Calculated properties

Compound	Symmetry	Case	Functional	Remark	Result
Mn-Fe-Co compound MnFeCo2	P4/mmm, No. 123	-	DFT-PBEsol	-	mean density of states in a window of roughly ±0.4 eV centred on E_F 0.679 states/eV per atom; spin polarization near E_F 30.65 %; largest single-site spin moment (m_max) 2.840 μ_B
Sr-Rh-Pt-Ga compound Sr2Rh3PtGa4	P-4m2, No. 115	Zn substituting for Ga (Zn_Ga) (site 2 of 3), 1 in every 16 substituted	DFT-PBEsol	-	mean density of states in a window of roughly ±0.4 eV centred on E_F 0.409 states/eV per atom
Sr-Pd-Ga compound Sr2PdGa10	I4/mmm, No. 139	Na substituting for Sr (Na_Sr), 1 in every 4 substituted	BEEF-vdW	-	mean density of states in a window of roughly ±0.4 eV centred on E_F 0.297 states/eV per atom
TiRhP	P31m	Se substituting for P (next to 6 Rh and 3 Ti), 1 in 9	hybrid DFT (HSE06)	-	mean density of states in a window of roughly ±0.4 eV centred on E_F 0.349 states/eV per atom
Ta6Ga5	P63/mmc	neutral Ta vacancy (11-fold site), 44-atom cell	r2SCAN+D3(BJ)	-	mean density of states in a window of roughly ±0.4 eV centred on E_F 0.428 states/eV per atom
ReAgF6 (rhenium silver fluoride)	R-3, No. 148	Tc substituting for Re (Tc_Re), 1 in every 4 substituted	DFT (r2SCAN)	doubtful: two programs disagree under PBEsol	mean density of states in a window of roughly ±0.4 eV centred on E_F 0.389 states/eV per atom; spin polarization near E_F 98.87 %; net spin magnetic moment per cell 8 μ_B; largest single-site spin moment (m_max) 1.834 μ_B
Cu3AsS4	P-43m	Ta substituting for As, 1 in 4	DFT-PBEsol	doubtful: the average over energy may be far from the value at the Fermi level itself, and can even change the other way	mean density of states in a window of roughly ±0.4 eV centred on E_F 0.392 states/eV per atom
Hf7TiZn2Ge2C4	P3m1, No. 156	intermediate pair configuration	DFT (r2SCAN)	-	mean density of states in a window of roughly ±0.4 eV centred on E_F 0.394 states/eV per atom; defect pairing energy (negative when pairing is favourable) 0.021 eV